Calculated properties

monoclinic HfO2 (space group P21/c), Cu_Hf defect, -2 charge state, spin 1/2, Cu relaxed off-center by GGA-PBEsol => interatomic distance between Cu and the 4th nearest of the oxygen atoms neighboring it or its starting position 2.08 Å, Cu–O stretching force constant for the 4th nearest O among the neighbors of Cu and of its initial site 1.8 eV/Å², interatomic distance between Cu and the 5th nearest of the oxygen atoms neighboring it or its starting position 2.81 Å, Cu–O stretching force constant for the 5th nearest O among the neighbors of Cu and of its initial site -0.7 eV/Å², interatomic distance between Cu and the 6th nearest of the oxygen atoms neighboring it or its starting position 2.83 Å, Cu–O stretching force constant for the 6th nearest O among the neighbors of Cu and of its initial site -0.8 eV/Å²